a free-standing (101) film of 8 cation layers cut from polar orthorhombic (Pca21) HfO2, polar axis c, with 1 × (F⁻ added on the positive face and O replaced by F on the negative face) per 36 Å² cell by LDA on r²SCAN+rVV10 geometries (remark: not checked against measurements; the bare film is only metastable) → reaction energy per pair of surface charges added to the bare film, consuming HF and releasing H$_2$O (negative = favorable) -4.243 eV
α-cristobalite SiO2(101) with 4.9 single silanols per nm², reaction Ge-O-H* + TiCl4 → Ge-O-TiCl3* + HCl (next cycle's ligand exchange; following O-H* + GeCl4 → O-GeCl3* + HCl and then O-GeCl3* + H2O → O-GeCl2(OH)* + HCl and then O-GeCl2(OH)* + H2O → O-GeCl(OH)2* + HCl and then O-GeCl(OH)2* + H2O → O-Ge(OH)3* + HCl; the grafted Ge is bonded to one O of the surface), 1.63 nm² cell by r²SCAN+rVV10 (remark: this method missed its lab check on barriers) → intrinsic activation energy (adsorbed state to transition state) 0.78 eV, relative energy of the TS (separated reactants = 0) -0.04 eV, E(TS) − E(adsorbed products) 0.73 eV, overall barrier height including desorption, max(E$_j$ − E$_i$) over all states i and later states j 0.78 eV
CH3O adsorbed on Ru(0001) precovered with 1.3 dmbd per nm², 1.59 nm² cell, dmbd: 2,3-dimethylbutadiene by optB88-vdW//rev-vdW-DF2 (remark: the same calculation in rev-vdW-DF2 missed its lab check on clean surfaces) → reaction energy to form it from the gases CH$_4$, H$_2$O and H$_2$ 0.43 eV